Computed values

compound, space group, system, theory, remark, computed band gap [eV]
tetragonal MnAgSe2, "I-42d, tetragonal", -, PBEsol+SOC, not the ground state, 0.0
rhombohedral GaYCO, "R-3m, rhombohedral", -4.5% uniaxial strain along [1-100], DD-r2SCANH, -, 1.4